DFT results

* Ag2Te2Se (P-1): r²SCAN+rVV10 mean atomic volume 25.9 Å³/atom
* Rb2BaMo2O8 (R-3m): r²SCAN me* 3.60 mₑ
* intermetallic Ba₃Ag₂Al₇ (R3̄m, No. 166): r²SCAN interband ε2 at 0.5 eV 67, interband ε2 at 0.75 eV 46, interband ε2 at 1 eV 32, interband ε2 at 1.25 eV 31, interband ε2 at 1.5 eV 27, interband ε2 at 2 eV 21
* CoV2S4 (C2/m): HSE06 calculated Eg (direct) 1.13 eV
* Rb6SrBr8 (R-3): r²SCAN + spin-orbit coupling spin splitting of the valence band 0.00 meV, valence-band spin-splitting strength αv 0.00 eV Å, spin splitting of the conduction band 0.00 meV, k-linear conduction-band spin-splitting coefficient 0.00 eV Å
* intermetallic La₆Co₂Rh (P3̄1m, No. 162): r²SCAN+rVV10 net spin moment 0.00 μ_B/atom
* intermetallic Mg₃Pd₃In (R3̄m, No. 166): r²SCAN small-sphere absorption in water over the 400–700 nm range 34 μm²/μm³, small-sphere absorption in water over the 700–1350 nm range 2.7 μm²/μm³
* KScW₂O₈ (potassium scandium double tungstate) (C2/c, No. 15): r²SCAN formation energy -2.71 eV atom⁻¹
* Fr3ZnH5 (I4/mcm): HSE06 calculated E_gap 3.33 eV
* intermetallic Cu₄AgAl₃ (Pmma, No. 51): r²SCAN 450 nm reflectance 63 %, 550 nm reflectance 61 %, 633 nm reflectance 57 %, 650 nm reflectance 56 %
* LaPdAgZn (R3m): r²SCAN La 5d orbital occupancy per atom 2.3, band center ε_5d − EF of occupied La states -2.34 eV, La 4f orbital occupancy per atom 0.2, band center ε_4f − EF of occupied La states -2.24 eV, Pd 4d orbital occupancy per atom 9.4, band center ε_4d − EF of occupied Pd states -3.22 eV
* MnUO₄ (manganese monouranate) (Imma, No. 74): r²SCAN+U magnitude of the Mn spin magnetic moment with spin-orbit coupling 4.12 μB, magnitude of the U spin magnetic moment with spin-orbit coupling 0.18 μB, net spin moment with SOC 4.99 μB per formula unit
* intermetallic VBi (Pmma, No. 51): r²SCAN+rVV10 V 3d PDOS at EF (states/eV/V atom) 0.60, Bi 6s PDOS at EF (states/eV/Bi atom) 0.016, Bi 6p PDOS at EF (states/eV/Bi atom) 0.23
* intermetallic BaZn₂Sn₂ (I4/mmm, No. 139): r²SCAN interband ε2 at 0.5 eV 56, interband ε2 at 0.75 eV 30, interband ε2 at 1 eV 18, interband ε2 at 1.25 eV 23, interband ε2 at 1.5 eV 21, interband ε2 at 2 eV 20
* Ag₂PtF₆ (silver platinum fluoride) (R3̄, No. 148): r²SCAN+rVV10 ∂Eg/∂p -65.8 meV/GPa, calculated ∂Eg/∂(ln V) 2.40 eV, calculated rate of change of the minimum vertical gap with the natural logarithm of volume 1.89 eV, incompressibility K 36.5 GPa
* MgMn₃Fe₃P₄ (magnesium manganese iron phosphide) (P6̄m2, No. 187): r²SCAN free-carrier plasma energy without interband screening 2.09 eV, smallest eigenvalue of the unscreened plasma frequency tensor 1.88 eV, lowest plasmon frequency 21.06 eV, solar absorptance at zero transmittance 48 %, visible light transmittance of a 10 nm film 21 %, width of the energy range where the principal components of Re ε differ in sign 0.00 eV
* AgIr₂F₁₁ (silver iridium fluoride) (I4/mcm, No. 140): r²SCAN ∂Eg/∂p -13.2 meV/GPa, calculated ∂Eg/∂(ln V) 0.41 eV, calculated rate of change of the minimum vertical gap with the natural logarithm of volume 0.38 eV, logarithmic volume derivative of the magnetic moment 0.18, incompressibility K 31.1 GPa
* K₂BaS₁₂O₁₂ (P2/c, No. 13): r²SCAN electron DOS effective mass 9.1 mₑ, conduction band effective density of states Nc at 300 K 6.9e+20 cm^-3, energy offset of the second conduction band from the first 0.02 eV, mh 10 mₑ, mh* (DOS) 10 mₑ, NV (300 K) 8.1e+20 cm^-3
* NaAu(SO4)2 (P21/c): r²SCAN hole effective mass along [101̄] 4.1 mₑ, hole effective mass along the b axis 6.6 mₑ, hole effective mass at 20° from the a* axis 14 mₑ
* intermetallic Ti₃Cu₄Ga₂ (C2/m, No. 12): r²SCAN formation energy -0.27 eV atom⁻¹
* MgFeSi4O10 (P4/ncc): HSE06 largest sphere-integrated Fe moment magnitude 3.48 μB
* intermetallic Sc₆Fe₂Zn (Immm, No. 71): r²SCAN average QTAIM charge of Sc 1.12 e, average QTAIM charge of Fe -2.20 e, average QTAIM charge of Zn -2.34 e
* Rb₂CuCr₄O₁₄·2H₂O (P1̄, No. 2): r²SCAN stiffness coefficient c45 1.3 GPa, stiffness coefficient c46 -2.2 GPa, stiffness coefficient c56 -2.4 GPa
* intermetallic CrNi₉Ga₂ (P4/mmm, No. 123): r²SCAN Vzz(Cr) 1.54 ×10²¹ V/m², asymmetry parameter of the electric field gradient at Cr 0.00, magnitude of CQ(Cr) 5.57 MHz, Cr NQR frequency ν_NQR (highest line) 2.78 MHz, Vzz(Ga) 0.10 ×10²¹ V/m², asymmetry parameter of the electric field gradient at Ga 0.00